Relaxed structures from a DFT study of O on As's site at the As core of the Frank partial of vacancy type in GaAs (F-43m)

They can include metastable forms and reference structures, such as a clean host or a free molecule. Learned potentials proposed many of the starting structures, and made any amorphous part.

The defect in the dipole's cell (As307Ga308O, charge +2, net moment 0.7 μB), relaxed in r2SCAN:
616
Lattice="21.3215 -21.2769 -1.8854 20.0624 21.2769 1.9412 0 0 16.0337" pbc="T T T"
As 24.001 -11.878 0.042
Ga 26.326 -11.054 0.001
As 26.305 -8.594 0.024
Ga 28.548 -7.624 -0.007
As 33.073 -7.4 0.028
Ga 7.855 -6.671 0.045
Ga 35.282 -6.227 0.049
As 28.513 -5.213 0.017
Ga 24.01 -4.551 0.039
As 7.894 -4.205 0.036
Ga 30.551 -3.88 0.03
Ga 10.26 -3.686 -0.033
As 35.284 -3.709 0.048
Ga 3.348 -2.972 0.033
As 24.099 -2.116 0.039
Ga 29.531 -1.692 0.034
Ga 26.36 -1.224 0.019
As 3.495 -0.487 0.049
As 37.719 -0.342 0.049
As 19.123 -18.335 0.091
Ga 21.513 -17.576 0.093
As 21.618 -15.114 0.07
Ga 23.983 -14.342 0.052
Ga 16.962 -14.1 0.077
As 17.012 -11.634 0.071
Ga 19.361 -10.951 0.064
Ga 12.435 -10.417 0.079
As 19.384 -8.499 0.063
As 12.446 -7.961 0.091
Ga 21.708 -7.759 0.05
Ga 14.815 -7.397 0.062
As 21.707 -5.312 0.053
As 14.842 -4.96 0.063
Ga 17.191 -4.335 0.069
Ga 37.646 -2.836 0.054
As 17.241 -1.912 0.09
Ga 19.559 -1.173 0.069
Ga 12.61 -0.716 0.087
Ga 10.893 3.427 0.363
As 12.637 1.645 0.894
Ga 9.734 7.619 1.533
As 7.55 6.175 1.849
As 9.581 10.062 1.816
As 13.988 7.682 1.859
Ga 16.266 8.599 1.932
As 16.295 11.039 1.945
Ga 11.699 11.399 1.902
As 25.204 -15.147 2.037
Ga 27.58 -14.3 1.97
As 27.511 -11.802 2.016
Ga 22.839 -11.052 2.049
Ga 29.719 -10.655 1.981
As 29.779 -8.181 2.009
Ga 25.162 -7.782 2.032
Ga 31.889 -6.767 2.037
As 25.151 -5.328 2.039
Ga 27.407 -4.396 2.021
As 31.886 -4.247 2.037
As 4.487 -3.862 2.036
Ga 34.062 -2.911 2.045
As 27.721 -1.963 2.028
Ga 22.992 -1.252 2.048
As 34.074 -0.292 2.04
Ga 4.807 0.302 2.026
Ga 31.879 0.995 2.029
As 22.978 1.176 2.045
Ga 25.289 1.949 2.03
As 4.999 2.808 2.008
As 32.162 3.477 2.021
Ga 7.413 3.583 2.015
Ga 34.55 4.033 2.024
As 25.293 4.356 2.02
As 18.496 4.536 2.03
Ga 27.643 4.919 2.018
Ga 20.798 5.306 2.016
As 34.664 6.518 2.013
As 27.722 7.352 2.003
As 20.824 7.742 1.988
Ga 30.106 7.853 2.007
Ga 23.145 8.473 1.993
As 30.126 10.31 2
As 23.178 10.914 1.98
Ga 25.52 11.586 1.987
Ga 18.606 11.869 1.962
As 25.552 14.031 1.978
As 18.631 14.324 1.953
Ga 20.972 15.099 1.965
As 21.04 17.56 1.959
As 22.705 -18.403 2.1
Ga 17.954 -17.484 2.094
As 18.085 -15.006 2.081
Ga 20.451 -14.277 2.075
As 20.5 -11.813 2.066
As 13.555 -11.342 2.073
Ga 15.909 -10.719 2.077
As 22.85 -8.592 2.051
As 15.925 -8.265 2.078
As 8.955 -7.584 2.057
Ga 18.276 -7.626 2.07
Ga 11.306 -6.986 2.067
As 18.292 -5.185 2.076
As 11.316 -4.499 2.074
Ga 20.609 -4.458 2.062
Ga 13.72 -4.125 2.066
Ga 6.872 -3.221 2.052
As 20.682 -2.019 2.065
As 13.691 -1.714 2.078
Ga 16.077 -1.074 2.072
As 7.14 -0.722 2.06
Ga 38.959 0.464 2.052
As 16.229 1.324 2.086
Ga 18.508 2.108 2.055
Ga 13.938 5.294 2.127
As 11.522 4.778 2.498
As 12.689 1.557 3.387
As 10.831 6.936 3.59
Ga 12.9 8.294 3.903
As 12.891 10.733 3.911
Ga 15.129 11.792 3.95
As 15.148 14.267 3.939
As 17.504 17.607 3.947
Ga 26.306 -11.06 4.033
As 26.299 -8.598 4.037
As 12.449 -7.946 4.048
Ga 28.53 -7.603 4.01
As 33.079 -7.444 4.035
As 28.504 -5.2 4.027
Ga 24.016 -4.558 4.05
Ga 30.55 -3.879 4.038
As 35.283 -3.718 4.046
Ga 3.349 -2.968 4.031
Ga 29.528 -1.693 4.019
Ga 26.361 -1.233 4.046
As 3.5 -0.482 4.005
Ga 1.167 0.4 3.997
As 30.537 0.495 4.038
Ga 35.369 0.527 4.036
As 26.394 1.148 4.044
Ga 21.842 2.021 4.046
Ga 15.026 2.151 4.014
As 35.63 3.055 4.032
Ga 3.777 3.655 3.989
As 28.734 4.114 4.042
As 21.891 4.454 4.03
Ga 31.126 4.475 4.038
Ga 24.205 5.188 4.036
Ga 17.409 5.369 4.04
As 31.217 6.932 4.018
Ga 33.586 7.475 4.022
As 24.26 7.617 3.998
As 17.391 7.797 3.961
Ga 26.605 8.264 3.986
Ga 19.702 8.59 3.984
As 26.639 10.698 3.986
As 19.738 11.035 3.972
Ga 29.015 11.233 4.001
Ga 22.067 11.788 3.981
As 22.109 14.243 3.972
Ga 24.462 14.945 3.984
Ga 17.468 15.139 3.955
Ga 19.873 18.403 3.958
As 19.974 20.88 3.951
As 19.127 -18.336 4.101
Ga 21.517 -17.579 4.104
As 21.626 -15.117 4.076
Ga 23.994 -14.348 4.054
Ga 16.968 -14.106 4.086
As 23.99 -11.884 4.055
As 17.017 -11.639 4.078
Ga 19.368 -10.953 4.075
Ga 12.442 -10.403 4.062
As 19.388 -8.5 4.073
Ga 21.715 -7.764 4.062
Ga 14.812 -7.367 4.086
Ga 7.856 -6.661 4.065
Ga 35.28 -6.242 4.053
As 21.712 -5.315 4.064
As 14.828 -4.921 4.099
Ga 17.182 -4.319 4.077
As 7.895 -4.19 4.076
Ga 37.644 -2.838 4.061
As 24.098 -2.12 4.055
As 17.228 -1.894 4.069
Ga 19.548 -1.16 4.055
Ga 12.672 -0.772 4.117
As 37.717 -0.343 4.054
As 19.534 1.272 4.09
As 8.541 2.6 4.058
As 15.138 4.541 4.075
Ga 10.258 -3.659 4.179
Ga 8.238 0.092 4.154
Ga 10.975 3.178 4.26
As 10.337 -1.232 4.816
Ga 28.612 1.822 4.798
Ga 9.554 7.345 5.769
As 9.617 9.885 5.821
As 7.37 6.138 5.895
As 13.987 7.545 5.938
Ga 11.697 11.332 5.917
Ga 27.511 -14.318 6.049
As 27.512 -11.814 6.034
Ga 29.731 -10.67 5.957
As 29.784 -8.191 5.997
Ga 31.891 -6.771 6.033
Ga 27.414 -4.407 6.044
As 31.888 -4.247 6.04
As 4.464 -3.858 6.043
As 27.738 -1.972 6.044
As 34.134 -0.322 6.048
Ga 4.663 0.332 6.033
Ga 31.938 0.875 6.039
As 22.927 1.169 6.049
Ga 25.21 1.912 6.035
As 4.958 2.814 6.003
As 32.161 3.413 6.029
Ga 7.37 3.595 6.03
Ga 34.538 4.024 6.035
As 25.326 4.341 6.026
Ga 27.663 5.053 6.023
Ga 20.791 5.298 6.038
As 34.667 6.51 6.028
As 27.706 7.451 6.012
As 20.832 7.739 5.988
Ga 30.107 7.873 6.015
Ga 16.244 8.536 5.978
Ga 23.151 8.477 5.997
As 30.134 10.327 6.008
As 23.182 10.917 5.988
As 16.28 10.996 5.958
Ga 25.529 11.572 5.996
Ga 18.59 11.852 5.973
As 25.558 14.025 5.991
As 18.625 14.313 5.962
Ga 20.968 15.095 5.972
As 21.04 17.558 5.963
As 22.706 -18.405 6.117
Ga 17.957 -17.482 6.103
As 25.163 -15.155 6.077
As 18.097 -15.004 6.092
Ga 20.47 -14.278 6.09
As 20.505 -11.814 6.08
As 13.545 -11.32 6.078
Ga 22.846 -11.057 6.071
Ga 15.908 -10.728 6.08
As 22.856 -8.596 6.066
As 15.925 -8.277 6.078
Ga 25.168 -7.787 6.053
As 8.973 -7.588 6.065
Ga 18.271 -7.624 6.076
Ga 11.358 -7.102 6.078
As 25.155 -5.332 6.054
As 18.283 -5.184 6.08
As 11.404 -4.67 6.086
Ga 20.6 -4.458 6.065
Ga 13.729 -3.985 6.101
Ga 6.828 -3.181 6.069
Ga 34.078 -2.928 6.051
As 20.646 -2.02 6.07
As 13.829 -1.525 6.142
Ga 22.963 -1.259 6.054
Ga 16.184 -1.013 6.088
As 6.918 -0.647 6.09
Ga 38.969 0.462 6.059
As 16.014 1.392 6.136
Ga 18.358 2.126 6.078
As 18.484 4.551 6.065
Ga 13.886 5.099 6.082
As 12.108 3.435 6.381
As 10.372 -1.19 7.346
Ga 28.612 1.823 7.271
As 10.717 6.864 7.824
Ga 12.825 8.228 7.935
As 12.879 10.69 7.929
As 15.142 14.263 7.948
Ga 28.564 -7.646 8.037
As 33.071 -7.426 8.043
As 28.522 -5.229 8.042
Ga 30.554 -3.884 8.046
Ga 10.271 -3.626 7.986
Ga 3.352 -2.961 8.049
Ga 29.531 -1.697 8.049
Ga 26.356 -1.226 8.033
Ga 8.326 0.196 7.968
Ga 1.166 0.4 8.037
As 30.536 0.495 8.037
As 26.393 1.154 8.027
As 35.634 3.053 8.039
Ga 3.781 3.647 8.011
As 28.734 4.119 8.01
As 21.894 4.456 8.045
Ga 31.127 4.476 8.017
Ga 24.206 5.19 8.015
As 31.217 6.934 8.017
Ga 33.582 7.49 8.024
As 24.25 7.619 8.012
As 17.436 7.795 7.982
Ga 26.598 8.263 8.032
Ga 19.733 8.591 7.99
As 26.636 10.696 8.012
As 19.745 11.037 7.979
Ga 29.012 11.232 8.012
Ga 15.115 11.78 7.953
Ga 22.071 11.792 7.988
As 22.108 14.245 7.98
Ga 24.458 14.949 7.988
Ga 17.465 15.139 7.962
As 17.506 17.61 7.954
Ga 19.88 18.407 7.965
As 20.001 20.885 7.958
As 19.128 -18.334 8.111
Ga 21.52 -17.575 8.119
As 21.637 -15.114 8.104
Ga 24.011 -14.345 8.107
Ga 16.968 -14.101 8.092
As 24.01 -11.882 8.078
As 17.015 -11.633 8.086
Ga 26.337 -11.066 8.067
Ga 19.365 -10.951 8.082
Ga 12.436 -10.412 8.094
As 26.315 -8.604 8.056
As 19.385 -8.498 8.078
As 12.447 -7.954 8.106
Ga 21.711 -7.76 8.067
Ga 14.812 -7.378 8.076
Ga 7.863 -6.654 8.061
Ga 35.276 -6.237 8.063
As 21.706 -5.312 8.068
As 14.834 -4.937 8.078
Ga 24.01 -4.553 8.054
Ga 17.183 -4.314 8.085
As 7.911 -4.182 8.051
As 35.283 -3.715 8.063
Ga 37.644 -2.837 8.07
As 24.094 -2.116 8.053
As 17.223 -1.889 8.111
Ga 19.543 -1.16 8.087
Ga 12.67 -0.557 8.132
As 3.5 -0.476 8.063
As 37.719 -0.343 8.066
Ga 35.371 0.526 8.06
As 19.539 1.273 8.053
Ga 21.844 2.022 8.053
As 8.589 2.811 8.05
As 15.095 4.545 8.127
Ga 17.374 5.368 8.08
Ga 10.712 4.356 8.16
Ga 14.909 2.146 8.251
As 12.547 1.781 8.945
Ga 9.474 7.577 9.794
As 14.087 7.69 9.94
As 9.551 10.035 9.891
Ga 11.693 11.358 9.924
Ga 27.407 -4.395 10.034
As 31.889 -4.248 10.05
As 4.501 -3.846 10.05
As 27.722 -1.961 10.038
As 7.172 -0.669 10.043
Ga 4.815 0.309 10.042
Ga 31.881 0.994 10.044
Ga 25.286 1.951 10.043
As 4.982 2.809 10.032
As 32.164 3.477 10.036
Ga 7.382 3.597 10.039
Ga 34.552 4.033 10.039
As 25.291 4.358 10.036
Ga 27.642 4.92 10.034
As 7.391 6.168 9.954
As 34.669 6.518 10.028
As 27.721 7.354 10.019
As 20.818 7.748 10.018
Ga 30.105 7.854 10.023
Ga 23.141 8.478 10.016
Ga 16.329 8.613 9.978
As 30.128 10.311 10.016
As 23.181 10.92 9.998
As 16.308 11.05 9.963
Ga 25.524 11.595 10.005
Ga 18.614 11.879 9.978
As 25.56 14.043 9.994
As 18.638 14.333 9.97
Ga 20.978 15.108 9.982
As 21.045 17.567 9.976
As 22.712 -18.403 10.127
Ga 17.954 -17.484 10.112
As 25.23 -15.15 10.122
As 18.086 -15.006 10.099
Ga 20.453 -14.277 10.098
Ga 27.619 -14.305 10.123
As 20.499 -11.813 10.086
As 27.549 -11.806 10.082
As 13.555 -11.341 10.086
Ga 22.839 -11.052 10.076
Ga 15.908 -10.716 10.088
Ga 29.792 -10.689 10.108
As 22.851 -8.592 10.069
As 15.924 -8.261 10.088
As 29.795 -8.201 10.058
Ga 25.163 -7.781 10.055
As 8.959 -7.581 10.07
Ga 18.273 -7.621 10.082
Ga 11.308 -6.976 10.08
Ga 31.888 -6.772 10.054
As 25.151 -5.327 10.055
As 18.288 -5.18 10.086
As 11.32 -4.489 10.084
Ga 20.606 -4.453 10.074
Ga 13.723 -4.097 10.089
Ga 6.887 -3.184 10.052
Ga 34.063 -2.911 10.06
As 20.676 -2.014 10.077
As 13.681 -1.692 10.104
Ga 22.987 -1.249 10.062
Ga 16.063 -1.055 10.11
As 34.075 -0.292 10.055
Ga 38.961 0.465 10.069
As 22.975 1.18 10.056
As 16.224 1.343 10.121
Ga 18.498 2.113 10.082
As 18.493 4.543 10.081
Ga 13.97 5.3 10.144
Ga 20.794 5.311 10.051
As 11.556 4.822 10.547
As 12.713 1.541 11.513
As 10.833 6.94 11.714
Ga 12.868 8.344 11.898
As 12.889 10.773 11.945
Ga 28.526 -7.588 12.03
As 28.498 -5.188 12.044
Ga 3.35 -2.969 12.045
Ga 29.53 -1.69 12.035
As 3.502 -0.486 12.017
Ga 1.17 0.401 12.015
As 35.631 3.056 12.048
Ga 3.79 3.651 12.031
As 31.217 6.933 12.032
Ga 33.586 7.475 12.034
As 24.261 7.618 12.016
As 17.381 7.804 12.029
Ga 26.606 8.267 12.002
Ga 19.698 8.592 12.024
As 26.64 10.7 12.002
As 19.739 11.039 11.991
Ga 29.017 11.235 12.016
Ga 15.128 11.808 11.959
Ga 22.07 11.793 11.999
As 22.116 14.25 11.989
As 15.151 14.28 11.955
Ga 24.47 14.958 12
Ga 17.47 15.146 11.97
As 17.506 17.612 11.964
Ga 19.875 18.406 11.974
As 19.976 20.883 11.968
As 19.126 -18.335 12.12
Ga 21.517 -17.58 12.126
As 21.619 -15.118 12.103
Ga 23.984 -14.347 12.094
Ga 16.961 -14.105 12.099
As 23.992 -11.882 12.081
As 17.012 -11.638 12.091
Ga 26.312 -11.058 12.065
Ga 19.361 -10.951 12.088
Ga 12.442 -10.405 12.075
As 26.299 -8.594 12.06
As 19.385 -8.499 12.085
As 12.449 -7.95 12.058
Ga 21.71 -7.76 12.074
Ga 14.813 -7.374 12.1
As 33.084 -7.422 12.053
Ga 7.853 -6.665 12.074
Ga 35.281 -6.232 12.07
As 21.71 -5.312 12.075
As 14.832 -4.931 12.108
Ga 24.013 -4.552 12.061
Ga 17.184 -4.323 12.094
As 7.892 -4.195 12.076
Ga 30.551 -3.878 12.05
As 35.284 -3.712 12.063
Ga 37.645 -2.834 12.078
As 24.099 -2.116 12.066
As 17.23 -1.9 12.087
Ga 19.55 -1.164 12.075
Ga 26.363 -1.228 12.058
As 37.718 -0.341 12.07
As 30.539 0.498 12.053
Ga 35.37 0.528 12.052
As 26.395 1.152 12.056
As 19.545 1.268 12.104
Ga 21.85 2.02 12.064
Ga 15.024 2.151 12.062
As 8.559 2.585 12.068
As 28.736 4.115 12.056
As 15.086 4.547 12.148
As 21.897 4.454 12.053
Ga 31.128 4.475 12.052
Ga 24.209 5.189 12.056
Ga 17.372 5.372 12.086
Ga 10.257 -3.678 12.189
Ga 12.668 -0.779 12.167
Ga 8.242 0.084 12.168
Ga 10.998 3.178 12.276
As 10.329 -1.26 12.835
Ga 28.613 1.824 12.813
Ga 29.79 -10.663 13.889
As 9.75 9.742 13.884
Ga 11.638 11.36 13.939
As 27.553 -11.817 14.039
As 29.784 -8.182 14.007
Ga 31.885 -6.759 14.044
As 4.987 2.791 14.034
As 32.16 3.414 14.045
As 25.334 4.34 14.042
Ga 27.669 5.054 14.039
As 7.56 6.077 14.023
As 34.662 6.511 14.042
As 27.709 7.452 14.026
As 13.897 7.653 13.996
As 20.836 7.736 14.015
Ga 30.11 7.873 14.03
Ga 23.155 8.476 14.018
Ga 16.198 8.583 14.027
As 30.134 10.326 14.023
As 23.18 10.915 14.005
As 16.278 11.029 13.976
Ga 25.527 11.57 14.012
Ga 18.594 11.862 13.99
As 25.555 14.022 14.006
As 18.626 14.321 13.979
Ga 20.969 15.098 13.988
As 21.041 17.559 13.979
As 22.714 -18.407 14.133
Ga 17.952 -17.483 14.119
As 25.193 -15.156 14.09
As 18.082 -15.004 14.107
Ga 20.448 -14.276 14.102
Ga 27.563 -14.333 14.06
As 20.495 -11.812 14.093
As 13.543 -11.321 14.094
Ga 22.832 -11.048 14.08
Ga 15.906 -10.732 14.096
As 22.848 -8.589 14.078
As 15.925 -8.284 14.093
Ga 25.158 -7.773 14.061
As 8.969 -7.594 14.079
Ga 18.272 -7.63 14.091
Ga 11.356 -7.122 14.092
As 25.15 -5.321 14.067
As 18.287 -5.192 14.093
As 11.404 -4.695 14.095
Ga 20.604 -4.463 14.082
Ga 27.407 -4.389 14.055
As 31.885 -4.236 14.058
Ga 13.735 -4.028 14.118
As 4.453 -3.875 14.059
Ga 6.817 -3.217 14.073
Ga 34.077 -2.925 14.068
As 20.655 -2.026 14.084
As 27.74 -1.958 14.057
Ga 22.971 -1.261 14.07
Ga 16.19 -1.04 14.114
As 6.896 -0.698 14.078
As 34.135 -0.32 14.064
Ga 4.656 0.314 14.052
Ga 38.969 0.463 14.077
Ga 31.939 0.877 14.055
As 22.935 1.166 14.065
As 16.049 1.368 14.143
Ga 25.217 1.911 14.051
Ga 18.388 2.118 14.097
Ga 7.416 3.551 14.059
Ga 34.537 4.024 14.051
As 18.482 4.543 14.085
Ga 13.834 5.241 14.121
Ga 20.791 5.297 14.058
As 13.837 -1.574 14.158
Ga 10.062 6.73 14.21
As 11.45 4.539 14.307
Ga 28.613 1.825 15.286
As 10.318 -1.259 15.359
As 12.861 10.736 15.94
Ga 8.241 0.064 16.004
As 26.396 1.156 16.047
Ga 3.794 3.645 16.024
As 28.735 4.12 16.027
Ga 31.128 4.476 16.034
Ga 24.215 5.186 16.03
As 31.216 6.934 16.034
O 10.815 7.426 15.956
Ga 33.58 7.489 16.041
As 24.258 7.615 16.027
As 17.411 7.791 15.993
Ga 12.587 8.284 15.951
Ga 26.604 8.261 16.048
Ga 19.718 8.586 16.007
As 26.635 10.693 16.028
As 19.737 11.031 15.995
Ga 29.01 11.229 16.027
Ga 15.11 11.79 15.974
Ga 22.065 11.783 16.006
As 22.1 14.236 15.996
As 15.141 14.272 15.966
Ga 24.449 14.935 16.004
Ga 17.464 15.141 15.979
As 17.507 17.611 15.972
Ga 19.88 18.407 15.982
As 20.001 20.884 15.974
Ga 1.164 0.398 16.054
As 30.537 0.498 16.054
Ga 35.37 0.526 16.078
As 19.556 1.26 16.071
Ga 21.858 2.016 16.071
As 8.547 2.579 16.093
As 35.63 3.053 16.056
As 21.906 4.449 16.055
As 15.032 4.555 16.12
Ga 17.343 5.362 16.076
Ga 14.995 2.165 16.224
